Simulation summary

Formula  System  Method  Remark  Soft-mode wavenumber along a [cm⁻¹]  ω_soft (E ∥ b) [cm⁻¹]  Soft-mode frequency along the c axis [cm⁻¹]  Relative contribution of the soft mode to the lattice dielectric constant along a  Proportion of the ionic dielectric response along b arising from the soft phonon  Soft-mode fraction of the ionic dielectric tensor component ε_ion,cc
layered Ruddlesden-Popper perovskite Ba4Zr3O10  (001) film, 0% biaxial strain, Cmce, axes of the ideal Ruddlesden-Popper cell with a ≤ b  PBEsol  the same calculation in r2SCAN+rVV10 missed its lab check; its symmetry isn't settled; r2SCAN+rVV10 missed a lab check of how strain shifts anatase's soft mode  95  95  126  0.37  0.37  0.46
rock-salt CaO with 2 Sr for Ca in 16 formula units  one quasi-random cell, stress-free, space group Fmmm, pseudocubic axes a ≤ b ≤ c  LDA  the same calculation in r2SCAN+rVV10 missed its lab check  251  251  249  0.34  0.34  0.68
anatase TiO2 with 1 Ga for Ti and 1 Sb for Ti in 16 formula units  lowest arrangement found, stress-free, space group Pm, the ideal anatase cell's axes a ≤ b  LDA  the same calculation in r2SCAN+rVV10 missed its lab check  251  251  338  0.48  0.55  0.18
perovskite-type BaZrO3 co-doped on the Ba sublattice with 1 La and 1 Na per 8 formula units  stress-free P-4m2 structure, most stable ordering found, pseudocubic frame with a ≤ b ≤ c  PBEsol  the same calculation in r2SCAN+rVV10 missed its lab check  57  57  49  0.18  0.18  0.39